First-principles data

Crystal; Space group; Case; Theory; Remark; Arrhenius activation energy at 300 °C of the net-transport (not tracer) diffusivity of Hf (along c) [eV]; Log10 of the net-transport (not tracer) diffusivity of Hf in cm²/s at 100 °C (along c); Log10 of the net-transport (not tracer) diffusivity of Hf in cm²/s at 300 °C (along c); Log10 of the net-transport (not tracer) diffusivity of Hf in cm²/s at 400 °C (along c); Prefactor of the net-transport (not tracer) diffusivity of Hf (along c) [cm²/s]; Activation volume of the net-transport (not tracer) diffusivity of Hf (along c) [atomic volumes]
HfSi2; Cmcm, no. 63; Si-rich by 0.2 at.%; r2SCAN + transition-state theory with r2SCAN vibrations; "this method missed its lab check on diffusion in compounds; a lower path may exist"; 3.56; -49.9; -33.1; -28.4; 0.02; 1.12